compound  theory  work of separation [J/m²]  shortest distance across [Å]  interface dipole [eV]
P-31m CaSb2O6(10-12)/Pmc2_1 InGaN2(010) [wurtzite (10-10)]  r2SCAN+rVV10  1.75  1.97  0.574